DFT results

monoclinic HfO₂, Ba(Hf)–Ta(Hf) center, net magnetization 1 μB (q = 0), 0 μB (q = -1), metastable geometry for q = -1 by HISS (remark: one charge is never the lowest (negative U); such barriers missed their lab check, and real ones can be far lower) => classical barrier for electron capture at charge state 0 (configuration-coordinate diagram) 1.07 eV, Eb (Marcus), electron capture, q = 0 1.53 eV
diffusion of the interstitial B along the Σ5 (310)[001] symmetric tilt grain boundary in L12 Al3Sc by r2SCAN (remark: not checked against measurements) => segregation energy relative to the same defect in bulk Al₃Sc (negative = favourable) -1.05 eV
4-cation-layer free-standing (110) slab of α-PbO₂-structured TiO₂ (Pbcn), hkl in the 4.5 × 5.5 × 4.9 Å cell setting, 2 HF/35 Å² adsorbed on each face by r2SCAN+rVV10 (remark: not checked against measurements) => avg. bond length of surface F (bound to 1 cation) 1.79 Å, average Bader charge of surface F bonded to 1 cation -0.64 e, mean bond length of surface oxygen with 3 cation neighbours 1.97 Å, average Bader charge of surface O_3c -1.17 e, average bond length of surface OH bridging 2 metal atoms 2.01 Å, ⟨q_Bader⟩ of μ_2-OH at the surface -0.59 e
amorphous oxide of In and Ga in the atomic ratio 1:2, Ga atom (bonded to 4 O; 3.33 Å from the defect) at interstitial H (charge +1; as a hydroxyl; nearest metals Ga at 2.5 Å, Ga at 2.7 Å, Ga at 2.7 Å, In at 2.7 Å and Ga at 3.3 Å) by HSE06 on r2SCAN geometries (remark: such values missed their lab check; a learned potential made the glass; the sign means little, as η is near 1) => gallium-71 quadrupolar coupling C_Q 11.5 MHz
h-BN, Si(B), at the measured lattice, charge 0, spin 1/2, about C3v symmetry, nucleus: Si with 3 N at 1.69 Å, part of the defect and with the most spin by PBEsol on HSE06 geometries => net unpaired spin inside the atomic Voronoi polyhedron 0.548 electrons
amorphous gallium zinc oxide (1:1 Ga:Zn) with one O replaced by N, at an O site with original bond lengths of 1.85 and 1.89 Å (Ga–O) and 1.97 Å (Zn–O), EF at the CBM, relative to ½N₂ and ½O₂ by r2SCAN (remark: a learned potential made the glass; not checked against measurements, and a related check on crystals missed; one site in one model) => formation energy in charge state +1 6.13 eV
vapor-phase ligand metathesis of SiH₂I₂ with SiCl₄ giving SiHClI₂ and SiHCl₃ by ωB97M-V//ωB97X-D3(BJ) => Eckart transmission coefficient for the highest-energy transition state at 100 °C 1, Eckart transmission coefficient for the highest-energy transition state at 200 °C 1, Eckart transmission coefficient for the highest-energy transition state at 300 °C 1, Eckart transmission coefficient for the highest-energy transition state at 400 °C 1
the reaction SiH4* → SiH3* + H* on Ni/Si-terminated NiSi(111) precovered with 1.3 iPr-amd per nm², 1.54 nm² cell, iPr-amd: N,N'-diisopropylacetamidinate by harmonic transition-state theory on rev-vdW-DF2 (remark: this method missed its lab check on clean surfaces' barriers; any barrier to entering the layer is left out; no saddle was found on the path) => base-10 logarithm of the reaction probability per incident gas molecule at 300 °C, if not blocked by the layer -1.3
m-ZrO₂, Ag(Zr), charge +2, spin 1/2, about C1 symmetry, nucleus: O with 1 Ag at 2.10 Å and 3 Zr at 2.24 to 2.57 Å, 2.57 Å from the atom with the most spin by DD-PBE0 on HSE06 geometries (remark: a lower, rearranged state exists) => ¹⁷O isotropic hyperfine coupling constant -13.0 MHz, electron–nuclear dipolar coupling constant T for ¹⁷O (A∥ = A_iso + 2T) -11.0 MHz, quadrupolar coupling constant χ of oxygen-17 -7.79 MHz, net unpaired spin inside the atomic Voronoi polyhedron 0.077 electrons
N diffusion toward the bulk at the Ru(10-11) surface, N overlayer of areal density 10.6 nm⁻² (7 atoms per cell), most weakly held atom penetrating from its optimal site no more than 2.15 Å beneath the surface to its optimal site 2.15 to 4.3 Å beneath it, remainder left adsorbed by RPBE on rescaled rev-vdW-DF2 geometries (remark: not checked against measurements) => energy barrier for the entire pathway, neglecting zero-point vibrational energy 1.38 eV
α-MoTe₂, Mn(Mo) by HSE06 (remark: this charge state isn't settled) => r_min(Mn–Te), charge state q = 0 2.68 Å, Mn displacement from the ideal lattice site, charge state 0 0.10 Å, r_min(Mn–Te), charge state q = -1 2.67 Å, Mn displacement from the ideal lattice site, charge state -1 0.17 Å, r_min(Mn–Te), charge state q = -3 2.66 Å, Mn displacement from the ideal lattice site, charge state -3 0.03 Å
hafnon (HfSiO₄), F(O)–Si(Hf) center, charge +2, spin 1/2, about C1 symmetry, nucleus: O with 1 Si at 1.67 Å and 1 Hf at 2.15 Å, with the most spin by PBEsol on HSE06 geometries => ¹⁷O isotropic hyperfine coupling constant -21.1 MHz, electron–nuclear dipolar coupling constant T for ¹⁷O (A∥ = A_iso + 2T) -76.8 MHz, quadrupolar coupling constant χ of oxygen-17 -7.33 MHz, net unpaired spin inside the atomic Voronoi polyhedron 0.502 electrons